Relaxed structures from a DFT study of these cases:
- C on O's site with added F near the interface of amorphous HfO2 on amorphous InGaZnO4
- C on O's site near the interface of amorphous HfO2 on amorphous InGaZnO4

They can include metastable forms and reference structures, such as a clean host or a free molecule. Learned potentials proposed many of the starting structures, and made any amorphous part.

A periodic cell (CGa20Hf40In20O159Zn20, charge +3, net moment 1 μB), relaxed in r2SCAN:
260
Lattice="11 0 0 0 11 0 0 0 26.3517" pbc="T T T"
O 7.887 1 0.058
O 6.062 8.355 0.111
In 1.737 9.263 0.243
O 4.435 5.64 0.447
O 5.203 0.065 0.463
Ga 0.855 4.33 0.703
O 3.445 8.207 0.684
O 10.321 5.542 0.825
In 9.533 2.133 0.885
Zn 5.255 2.002 1.023
O 0.21 7.898 1.171
O 7.621 9.741 1.539
Zn 6.977 7.493 1.614
O 7.155 5.406 1.756
In 4.846 9.555 1.811
In 1.885 1.018 1.879
In 9.702 9.539 1.877
O 0.779 10.237 1.857
O 0.769 2.832 1.968
O 1.813 5.366 1.977
Zn 7.289 0.579 2.062
O 3.652 2.154 2.172
Ga 9 5.488 2.18
In 3.66 6.534 2.181
O 6.634 2.4 2.39
O 8.749 7.415 2.383
O 9.3 0.787 2.598
O 9.217 3.64 2.612
Ga 0.688 6.779 2.566
O 5.33 7.743 2.786
O 3.228 10.455 2.803
Zn 2.898 3.748 2.885
Zn 6.159 4.179 2.975
O 2.068 7.76 3.252
O 5.832 10.874 3.387
O 4.448 4.841 3.493
O 10.43 5.914 3.647
Ga 1.676 9.602 3.558
Zn 4.241 0.982 3.692
In 0.078 3.833 3.737
Zn 8.161 2.488 3.87
O 10.382 9.256 3.928
O 1.265 0.644 4.054
In 10.231 0.376 4.529
O 1.934 4.005 4.582
In 9.126 7.597 4.557
In 5.823 7.378 4.747
Ga 6.86 10.474 4.816
O 7.475 6.106 4.899
O 7.361 8.768 4.947
O 6.771 3.351 5.01
O 10.173 2.657 5.149
O 8.196 0.758 5.176
O 3.912 6.686 5.228
O 3.778 1.881 5.373
O 2.248 9.497 5.374
In 3.605 4.636 5.587
In 2.09 0.639 6.029
Zn 5.508 2.177 6.043
Ga 7.176 4.763 6.111
Ga 3.069 8.039 6.096
O 5.986 0.15 6.319
O 0.039 10.71 6.39
O 9.931 7.546 6.498
O 4.839 8.531 6.715
Zn 0.428 8.802 6.752
Ga 10.705 3.133 6.852
Ga 7.808 1.031 7.034
O 5.527 5.062 6.972
O 1.848 7.504 7.314
O 1.067 1.972 7.452
O 0.098 4.82 7.483
O 8.404 4.896 7.479
Ga 4.883 10.217 7.473
Ga 9.777 6.147 7.626
Zn 5.594 7.006 7.643
O 9.289 2.189 7.676
O 6.577 2.304 7.684
O 3.078 4.414 7.655
O 3.154 10.758 7.715
O 8.499 10.612 7.968
Zn 1.733 5.776 8.136
In 10.483 0.406 8.264
O 7.221 7.33 8.604
Zn 2.295 2.786 8.68
Ga 4.754 4.492 8.718
O 0.63 9.575 8.789
In 8.047 3.398 8.962
O 5.754 10.459 9.065
O 4.587 6.368 9.21
In 7.568 9.255 9.186
Ga 2.347 10.15 9.327
Zn 5.633 1.424 9.395
O 4.188 2.807 9.393
O 10.23 6.783 9.392
O 6.349 4.495 9.923
O 2.023 6.118 10.112
Ga 10.841 8.493 10.082
O 3.631 9.019 10.064
O 2.174 0.738 10.17
O 10.103 1.001 10.163
O 7.299 1.918 10.269
Ga 3.423 7.227 10.435
O 1.42 3.199 10.459
In 6.432 6.597 10.469
O 9.216 9.215 10.584
O 9.124 3.958 10.714
Ga 9.669 5.713 10.808
O 6.498 8.795 11.043
Zn 0.634 1.487 11.095
Ga 4.989 9.979 11.097
In 8.493 0.61 11.302
O 5.048 0.833 11.309
In 3.414 2.12 11.325
Ga 1.654 4.791 11.342
O 1.143 8.708 11.327
Zn 6.775 3.332 11.624
O 8.198 6.459 11.604
O 4.654 6.785 11.865
O 0.012 5.352 12.012
O 3.241 4.139 12.105
In 8.531 8.392 12.494
In 9.72 3.309 12.683
O 4.445 9.586 12.828
O 10.698 1.446 12.898
O 7.858 2.105 12.872
Ga 4.403 5.264 12.888
O 8.302 10.423 12.942
O 2.144 10.871 12.904
C 2.221 1.027 13.125
O 6.107 4.474 13.108
Ga 1.118 8.301 13.076
O 2.005 6.644 13.411
Zn 5.509 8.16 13.362
O 10.381 7.697 13.459
Zn 7.532 5.829 13.787
O 0.606 3.806 13.888
O 7.195 7.658 13.887
O 9.13 4.784 14.008
Zn 9.805 10.937 13.996
Hf 0.127 5.799 14.192
Hf 6.887 1.226 14.509
Zn 3.839 10.107 14.536
O 5.03 2.189 14.749
O 4.284 5.548 14.714
O 1.831 8.811 14.745
Hf 0.871 2.077 14.79
Hf 2.987 7.11 15.279
O 4.647 8.343 15.281
O 0.132 0.115 15.399
O 8.285 0.139 15.399
Hf 5.625 4.082 15.384
O 7.396 2.848 15.539
O 10.069 2.456 15.696
O 5.622 10.882 15.664
O 1.564 5.745 15.765
O 7.065 5.387 15.969
O 10.093 5.962 15.973
O 2.919 10.995 15.953
O 2.27 2.59 16.06
Hf 9.011 4.223 16.148
Hf 4.31 1.393 16.573
Hf 1.315 9.758 16.716
Hf 9.491 0.797 16.795
Hf 5.886 9.049 16.79
O 7.602 8.141 16.922
O 4.73 3.574 17.035
O 2.407 7.863 17.14
O 10.805 8.224 17.132
Hf 0.571 6.357 17.441
O 0.008 4.141 17.485
O 5.144 7.396 17.766
Hf 1.881 3.364 17.876
O 10.691 10.629 17.876
O 5.789 1.345 18.008
O 8.443 4.613 17.967
Hf 6.927 6.181 17.974
Hf 9.142 8.723 18.19
O 8.214 10.544 18.284
O 3.365 2.028 18.422
O 9.253 1.963 18.369
O 2.34 10.227 18.352
O 2.145 5.257 18.604
O 5.206 9.812 18.577
O 0.912 2.097 19.031
Hf 3.554 8.426 19.006
Hf 5.241 3.108 19.121
O 5.91 5.002 19.127
O 8.191 7.187 19.205
Hf 9.948 3.708 19.264
O 10.588 6.038 19.273
O 1.626 7.799 19.71
Hf 6.281 0.223 19.778
Hf 9.769 0.394 19.753
Hf 2.551 0.708 19.831
O 9.998 9.081 19.984
O 6.852 2.389 20.164
O 4.595 1.177 20.45
Hf 1.388 5.842 20.431
O 8.667 4.659 20.487
O 4.232 7.382 20.579
O 3.077 9.825 20.638
O 0.605 0.118 20.713
O 8.112 0.035 20.837
O 9.702 2.171 20.84
O 4.261 3.81 20.778
O 0.442 4.092 20.769
Hf 9.245 6.534 20.937
Hf 0.771 9.08 21.131
O 2.332 1.999 21.458
O 5.995 9.848 21.475
Hf 7.58 3.46 21.72
Hf 4.591 5.662 21.714
O 0.122 7.008 21.751
Hf 0.435 2.286 21.894
O 7.958 7.76 21.856
O 6.517 5.185 22.121
O 2.496 5.867 22.08
Hf 4.198 9.198 22.308
Hf 4.165 2.294 22.357
Hf 7.918 9.705 22.401
O 2.098 8.631 22.64
O 10.103 9.51 22.587
O 8.931 5.536 22.841
O 4.024 0.175 22.868
O 6.184 2.398 22.883
O 5.064 7.324 23.093
O 4.146 4.249 23.24
O 8.702 2.861 23.314
O 0.601 0.809 23.46
O 0.423 3.397 23.546
Hf 7.249 6.658 23.539
Hf 1.524 6.927 23.537
O 8.519 0.049 24.007
O 7.244 8.693 24.103
O 3.3 2.091 24.333
Hf 9.669 4.383 24.4
Hf 10.402 10.402 24.394
O 3.989 9.219 24.533
O 6.13 0.268 24.562
Hf 7.297 1.972 24.613
O 0.072 5.987 24.612
O 2.951 6.301 24.757
Hf 4.135 0.204 24.902
O 5.902 5.769 24.859
O 0.613 8.58 24.912
Hf 1.208 2.026 25.011
Hf 4.002 4.283 25.214
O 8.488 6.312 25.229
Hf 4.605 7.37 25.326
O 5.582 3.018 25.741
O 8.228 3.575 25.681
Hf 7.274 9.981 25.785
O 10.81 0.764 25.94
O 10.745 3.29 25.92
Hf 10.143 7.244 25.886
O 9.302 9.215 25.923
O 2.253 3.665 26.022
O 2.384 0.335 26.113
Zn 6.818 4.797 26.296

A periodic cell (CGa20Hf40In20O159Zn20, charge +3, net moment 1 μB), relaxed in r2SCAN:
260
Lattice="11 0 0 0 11 0 0 0 26.3517" pbc="T T T"
O 7.893 1.063 0.07
O 6.051 8.391 0.121
In 1.74 9.301 0.229
O 5.236 0.08 0.429
O 4.406 5.66 0.429
Ga 0.836 4.356 0.67
O 3.441 8.241 0.669
O 10.309 5.555 0.777
In 9.579 2.108 0.912
Zn 5.271 2.014 0.988
O 0.214 7.91 1.175
O 7.638 9.772 1.542
Zn 6.973 7.491 1.592
O 7.149 5.414 1.74
In 1.895 1.046 1.844
In 4.883 9.574 1.79
O 0.746 2.836 1.923
O 1.804 5.394 1.942
In 9.705 9.514 1.907
O 0.787 10.245 1.871
Zn 7.314 0.599 2.087
O 3.654 2.197 2.121
Ga 9 5.497 2.141
In 3.666 6.556 2.157
O 6.595 2.377 2.426
O 8.736 7.412 2.38
O 9.212 3.654 2.568
Ga 0.701 6.804 2.576
O 9.309 0.807 2.651
O 3.267 10.534 2.715
Zn 2.902 3.8 2.803
O 5.329 7.752 2.778
Zn 6.192 4.168 2.963
O 2.092 7.779 3.255
O 5.853 10.865 3.401
O 4.481 4.834 3.457
Ga 1.78 9.646 3.509
Zn 4.321 1.067 3.63
O 10.437 5.92 3.629
In 0.07 3.825 3.708
Zn 8.232 2.476 3.896
O 1.264 0.668 4.032
O 10.337 9.225 3.966
O 1.932 4.018 4.498
In 10.266 0.315 4.579
In 9.114 7.546 4.578
In 5.82 7.301 4.723
Ga 6.891 10.425 4.812
O 7.488 6.043 4.916
O 7.346 8.707 4.943
O 6.831 3.287 5.046
O 10.067 2.703 5.111
O 8.251 0.673 5.223
O 3.905 6.621 5.202
O 3.853 1.976 5.336
O 2.472 9.593 5.252
In 3.639 4.53 5.517
In 2.152 0.667 5.963
Ga 3.069 8.038 5.971
Zn 5.59 2.11 6.059
Ga 7.207 4.704 6.141
O 6.033 0.103 6.321
O 0.14 10.678 6.459
O 9.822 7.493 6.574
O 4.857 8.463 6.669
Ga 10.644 3.172 6.802
Zn 0.288 8.751 6.827
O 5.546 5.026 6.954
Ga 7.895 0.961 7.069
O 1.104 2.102 7.191
O 1.823 7.54 7.179
Ga 4.935 10.132 7.429
O 0.035 4.844 7.478
O 3.078 4.403 7.576
O 8.371 4.799 7.567
Zn 5.623 6.972 7.611
O 3.227 10.739 7.621
O 6.629 2.196 7.745
O 9.348 2.153 7.736
Ga 9.671 6.119 7.743
Zn 1.72 5.771 7.91
O 8.619 10.578 8.023
In 10.615 0.432 8.378
Zn 2.273 2.724 8.546
O 7.244 7.297 8.61
Ga 4.735 4.51 8.666
O 0.513 9.352 8.816
O 5.785 10.367 9.044
In 8.042 3.285 9.07
Ga 2.26 10.063 9.077
O 4.565 6.379 9.166
In 7.631 9.222 9.179
Zn 5.558 1.361 9.338
O 4.144 2.822 9.329
O 1.589 0.704 9.482
O 10.091 6.693 9.533
O 6.329 4.484 9.907
O 1.991 6.022 9.908
O 3.511 9.01 9.954
Ga 10.788 8.376 10.205
O 9.893 1.105 10.273
Ga 3.291 7.218 10.338
O 7.107 1.873 10.414
In 6.393 6.57 10.447
O 1.458 3.094 10.452
O 9.19 9.242 10.698
O 9.071 3.866 10.894
O 4.598 0.704 11.028
Zn 0.56 1.368 11.035
Ga 9.599 5.62 10.985
O 6.487 8.772 11.026
Ga 4.904 9.871 10.995
Ga 1.582 4.779 11.168
In 3.374 2.313 11.258
In 8.346 0.568 11.437
O 1.189 8.313 11.365
Zn 6.787 3.328 11.711
O 8.132 6.445 11.71
O 4.538 6.831 11.763
O 3.137 4.235 12.103
O 0.094 5.391 12.067
C 2.034 0.653 12.244
In 8.278 8.497 12.521
O 4.403 9.497 12.743
In 9.775 3.042 12.838
Ga 4.39 5.333 12.791
O 2.019 10.627 12.851
O 7.875 2.116 12.99
O 5.985 4.452 13.046
O 10.763 1.196 13.133
Ga 0.987 8.371 13.173
O 7.937 10.54 13.167
Zn 5.414 8.121 13.453
O 10.207 8.674 13.474
Zn 7.544 5.723 13.674
O 1.768 6.71 13.661
O 0.871 3.451 13.821
O 9.317 4.723 13.931
O 7.091 7.578 13.922
Zn 9.94 10.469 14.088
Hf 0.392 5.328 14.245
Zn 3.691 10.069 14.389
Hf 1.448 1.585 14.557
O 4.252 5.808 14.583
Hf 7.386 1.02 14.735
O 1.837 8.882 14.852
O 3.128 0.65 15.223
O 5.888 2.38 15.238
Hf 2.889 7.147 15.4
O 4.493 8.479 15.36
O 0.399 10.998 15.393
Hf 5.266 4.274 15.512
O 8.754 2.5 15.609
O 7.089 5.178 15.573
O 5.859 10.865 15.701
O 8.766 10.95 15.666
O 10.232 6.035 15.789
O 3.473 3.188 15.904
O 1.717 5.444 15.925
Hf 8.9 4.483 16.146
O 0.745 2.285 16.22
Hf 4.587 1.433 16.532
Hf 10.014 1.215 16.677
Hf 1.006 9.587 16.813
Hf 5.814 9.067 16.856
O 7.417 7.96 17.017
O 2.17 7.778 17.196
O 10.593 8.159 17.237
O 10.767 4.225 17.43
Hf 1.908 3.454 17.481
O 5.367 4.427 17.464
Hf 0.465 6.308 17.463
O 4.923 7.442 17.815
O 8.187 4.753 17.937
O 10.467 10.618 17.87
O 5.887 1.538 18.053
O 2.311 10.384 18.051
O 3.444 2.223 18.211
Hf 6.635 6.135 18.212
Hf 8.896 8.712 18.278
O 9.28 1.942 18.365
O 5.045 9.96 18.503
O 2.008 5.197 18.581
O 7.838 10.38 18.593
O 1.04 2.295 18.9
Hf 3.447 8.534 19.032
Hf 5.223 3.244 19.231
Hf 9.965 3.73 19.298
O 10.53 6.041 19.286
O 8.037 7.18 19.324
Hf 9.624 0.388 19.734
Hf 2.506 0.9 19.675
O 1.566 7.848 19.714
Hf 6.284 0.283 19.803
O 5.77 5.351 19.785
O 9.904 9.064 20.011
O 6.808 2.522 20.232
O 4.52 1.306 20.35
Hf 1.355 5.833 20.43
O 8.632 4.676 20.451
O 2.948 9.973 20.529
O 0.519 0.178 20.566
O 4.2 7.622 20.624
O 9.715 2.194 20.789
O 4.089 3.839 20.787
O 0.386 4.119 20.823
O 8.06 0.201 20.984
Hf 9.213 6.554 20.963
Hf 0.712 9.164 21.11
O 2.275 1.972 21.426
O 5.969 9.896 21.424
Hf 4.655 5.731 21.619
O 0.106 7.02 21.749
Hf 7.593 3.55 21.798
Hf 0.395 2.273 21.907
O 7.97 7.797 21.922
O 2.534 5.965 22.01
Hf 4.152 9.229 22.24
Hf 4.126 2.344 22.332
O 6.503 5.197 22.284
Hf 7.883 9.754 22.431
O 2.065 8.704 22.59
O 10.087 9.563 22.58
O 4.029 0.22 22.82
O 8.908 5.498 22.815
O 6.166 2.444 22.894
O 5.064 7.382 23.06
O 4.139 4.299 23.203
O 8.749 2.835 23.31
O 0.589 0.815 23.452
O 0.438 3.408 23.546
Hf 1.527 6.977 23.488
Hf 7.237 6.701 23.574
O 8.515 0.065 24.047
O 7.195 8.754 24.124
O 3.279 2.124 24.302
Hf 9.676 4.407 24.398
Hf 10.396 10.415 24.408
O 6.134 0.307 24.54
O 3.965 9.258 24.488
Hf 7.3 2.009 24.602
O 0.083 6.017 24.573
O 2.944 6.345 24.724
Hf 4.14 0.234 24.853
O 5.882 5.843 24.883
O 0.624 8.609 24.897
Hf 1.208 2.048 24.997
Hf 3.979 4.329 25.169
O 8.508 6.381 25.199
Hf 4.585 7.423 25.302
O 8.178 3.659 25.608
O 5.559 3.06 25.727
Hf 7.27 10.03 25.795
O 10.715 3.287 25.906
Hf 10.165 7.272 25.866
O 9.306 9.231 25.927
O 10.834 0.762 25.951
O 2.229 3.701 25.987
O 2.399 0.36 26.089
Zn 6.75 4.801 26.297

A periodic cell (CGa20Hf40In20O159Zn20, charge +4), relaxed in r2SCAN:
260
Lattice="11 0 0 0 11 0 0 0 26.3517" pbc="T T T"
O 7.9 1.028 0.057
O 6.061 8.389 0.108
In 1.729 9.306 0.231
O 4.405 5.674 0.441
O 5.204 0.085 0.469
Ga 0.845 4.352 0.701
O 3.436 8.247 0.68
O 10.322 5.566 0.804
In 9.55 2.142 0.904
Zn 5.251 2.023 1.018
O 0.218 7.921 1.161
O 7.635 9.76 1.537
Zn 6.98 7.514 1.607
O 7.155 5.427 1.756
In 4.844 9.576 1.817
In 1.888 1.033 1.892
In 9.706 9.545 1.888
O 0.776 10.258 1.863
O 0.752 2.837 1.958
O 1.81 5.382 1.975
Zn 7.288 0.589 2.07
O 3.652 2.167 2.175
Ga 9.003 5.503 2.166
In 3.654 6.564 2.178
O 6.635 2.407 2.385
O 8.754 7.43 2.381
O 9.297 0.805 2.621
O 9.218 3.657 2.617
Ga 0.687 6.797 2.56
Zn 2.897 3.778 2.847
O 5.331 7.759 2.784
O 3.231 10.473 2.819
Zn 6.178 4.186 2.971
O 2.067 7.773 3.253
O 5.838 10.884 3.399
O 4.462 4.849 3.477
O 10.434 5.922 3.639
Ga 1.688 9.611 3.572
Zn 4.252 1.005 3.696
In 0.074 3.836 3.749
Zn 8.171 2.473 3.867
O 10.387 9.246 3.942
O 1.27 0.621 4.082
In 10.234 0.356 4.549
O 1.944 3.988 4.554
In 9.127 7.581 4.562
In 5.828 7.345 4.739
Ga 6.858 10.449 4.824
O 7.487 6.08 4.889
O 6.78 3.324 5.016
O 7.356 8.742 4.957
O 10.175 2.615 5.145
O 8.204 0.719 5.196
O 3.915 6.675 5.223
O 3.788 1.883 5.392
O 2.257 9.476 5.406
In 3.631 4.61 5.54
In 2.109 0.612 6.044
Zn 5.528 2.15 6.053
Ga 7.188 4.743 6.107
Ga 3.081 8.01 6.12
O 5.996 0.12 6.34
O 0.045 10.672 6.421
O 9.943 7.494 6.51
O 4.838 8.513 6.741
Zn 0.434 8.763 6.721
Ga 10.694 3.046 6.857
Ga 7.822 0.971 7.049
O 5.553 5.062 6.971
O 1.848 7.476 7.336
O 0.138 4.74 7.409
O 1.071 1.906 7.493
O 8.438 4.822 7.463
Ga 4.92 10.182 7.51
O 3.11 4.416 7.597
Ga 9.818 6.059 7.599
O 9.306 2.114 7.729
O 6.608 2.259 7.695
Zn 5.605 7.004 7.678
O 3.207 10.814 7.761
O 8.498 10.536 7.977
Zn 1.73 5.729 8.111
In 10.465 0.306 8.307
Zn 2.325 2.858 8.556
O 7.248 7.256 8.629
Ga 4.761 4.516 8.706
O 0.68 9.516 8.832
In 8.039 3.375 8.973
O 5.817 10.427 9.098
O 4.583 6.366 9.234
In 7.665 9.155 9.226
O 4.195 2.774 9.302
Ga 2.397 10.099 9.298
Zn 5.653 1.4 9.351
O 10.353 6.567 9.377
O 6.343 4.465 9.923
Ga 10.989 8.269 10.036
O 3.694 8.949 9.957
O 2.155 5.814 10.065
O 10.028 0.807 10.233
O 7.24 1.953 10.32
O 2.173 0.516 10.422
O 1.526 3.037 10.453
In 6.408 6.551 10.496
Ga 3.3 7.194 10.48
O 9.364 8.927 10.548
O 9.158 3.821 10.749
Ga 9.715 5.579 10.831
Zn 0.549 1.464 11.042
O 6.521 8.739 11.048
Ga 5.006 9.925 11.007
In 3.445 2.068 11.188
O 1.427 8.159 11.204
O 5.036 0.787 11.307
In 8.346 0.62 11.353
Ga 1.706 4.63 11.378
O 8.22 6.317 11.591
Zn 6.776 3.355 11.673
O 4.594 6.696 11.888
O 0.062 5.158 12.046
O 3.266 3.943 12.209
In 8.633 8.242 12.458
C 2.147 0.249 12.738
O 4.324 9.506 12.709
In 9.725 3.23 12.766
O 8.377 10.261 12.829
O 1.442 10.356 12.771
O 10.778 1.444 12.94
O 7.795 2.014 12.981
Ga 4.386 5.181 12.953
Ga 1.225 8.075 13.031
O 6.119 4.435 13.161
Zn 5.498 8.12 13.258
O 10.487 7.527 13.379
O 2.103 6.456 13.488
O 7.193 7.635 13.809
Zn 7.588 5.805 13.87
Zn 9.718 10.913 13.926
O 0.758 3.691 13.989
O 9.216 4.716 14.069
Hf 0.228 5.655 14.253
Zn 3.919 10.13 14.442
Hf 6.784 1.308 14.695
O 1.847 8.677 14.724
Hf 0.942 1.915 14.848
O 4.325 5.521 14.779
O 4.96 2.288 15.159
O 4.659 8.344 15.217
O 2.61 0.24 15.34
O 0.021 10.971 15.304
O 8.217 0.157 15.364
Hf 3.039 7.08 15.36
Hf 5.707 4.173 15.535
O 7.457 2.883 15.622
O 5.441 10.84 15.721
O 10.211 2.409 15.762
O 7.233 5.444 15.894
O 1.629 5.703 15.904
O 10.146 5.987 15.994
O 2.267 2.595 16.186
Hf 9.053 4.239 16.232
Hf 1.365 9.849 16.592
Hf 4.013 1.217 16.734
Hf 9.553 0.679 16.763
Hf 5.885 8.974 16.779
O 7.536 7.986 16.969
O 10.794 8.352 17.084
O 2.404 8.021 17.162
O 5.292 4.306 17.414
Hf 0.569 6.503 17.465
O 10.864 4.213 17.592
O 5.03 7.363 17.73
O 0.06 10.867 17.843
Hf 1.766 3.511 17.895
O 2.818 10.751 17.864
O 5.649 1.395 18.029
O 8.267 4.511 18.025
Hf 6.728 6.05 18.088
O 8.486 10.385 18.084
Hf 9.109 8.483 18.22
O 9.237 1.872 18.33
O 3.413 2.404 18.454
O 2.088 5.382 18.63
O 5.357 9.76 18.601
Hf 3.606 8.47 19.039
O 0.932 2.196 19.076
Hf 5.247 3.239 19.213
O 10.499 6.33 19.224
Hf 9.812 3.607 19.292
O 8.021 7.103 19.29
Hf 9.809 0.321 19.689
O 5.82 5.279 19.694
O 1.655 7.885 19.689
Hf 6.19 0.284 19.803
Hf 2.534 0.874 19.793
O 10.033 9.14 19.907
O 6.843 2.453 20.189
Hf 1.306 5.919 20.448
O 4.543 1.256 20.458
O 8.644 4.653 20.52
O 3.041 9.945 20.463
O 4.286 7.559 20.621
O 0.654 0.152 20.656
O 0.323 4.184 20.727
O 8.073 10.979 20.675
O 9.702 2.098 20.82
O 4.189 3.815 20.833
Hf 9.193 6.537 20.971
Hf 0.767 9.142 21.115
O 2.3 2.063 21.459
O 5.96 9.956 21.51
Hf 4.675 5.699 21.601
Hf 7.532 3.521 21.79
O 0.098 7.077 21.751
Hf 0.402 2.335 21.895
O 7.957 7.817 21.873
O 2.526 5.963 21.997
O 6.518 5.207 22.275
Hf 4.182 9.223 22.299
Hf 4.133 2.349 22.394
Hf 7.894 9.771 22.377
O 10.094 9.601 22.525
O 2.115 8.692 22.582
O 3.969 0.208 22.865
O 6.162 2.408 22.899
O 8.929 5.582 22.856
O 5.082 7.39 23.085
O 4.148 4.309 23.23
O 8.703 2.902 23.317
O 0.583 0.866 23.434
O 0.416 3.453 23.535
Hf 1.542 6.977 23.515
Hf 7.244 6.725 23.583
O 8.51 0.112 23.972
O 7.252 8.766 24.097
O 3.293 2.137 24.347
Hf 9.667 4.43 24.417
Hf 10.385 10.449 24.37
O 3.975 9.251 24.516
O 6.12 0.306 24.573
Hf 7.297 2.005 24.63
O 0.087 6.033 24.587
O 2.946 6.34 24.732
Hf 4.127 0.232 24.896
O 5.903 5.838 24.893
O 0.625 8.625 24.872
Hf 1.201 2.061 25.005
Hf 3.99 4.326 25.198
O 8.5 6.365 25.239
Hf 4.593 7.409 25.329
O 5.574 3.059 25.746
O 8.216 3.621 25.676
Hf 7.27 10.014 25.789
O 10.812 0.781 25.918
O 10.732 3.305 25.915
Hf 10.161 7.288 25.868
O 9.31 9.254 25.898
O 2.235 3.706 26.006
O 2.382 0.371 26.111
Zn 6.789 4.811 26.308
